{"formula": "InAl₂AsP₂", "sg": "P3m1", "xc": "r²SCAN", "ρ [g/cc]": 3.680, "average nearest-neighbor distance [angstrom]": 2.405, "a [angstrom]": 4.021, "c-axis lattice parameter [angstrom]": 9.850, "⟨d⟩ from the P site to its 4 NNs [angstrom]": 2.444}
{"formula": "NiSe", "sg": "R3̄m", "xc": "r²SCAN+rVV10", "ρ [g/cc]": 6.470, "average nearest-neighbor distance [angstrom]": 2.301, "a [angstrom]": 3.664, "c-axis lattice parameter [angstrom]": 18.23, "⟨d⟩ from the Se site to its 4 NNs [angstrom]": 2.313, "observed": "NiSe (phase not stated): density 7.2 g/cm³ (300 K)"}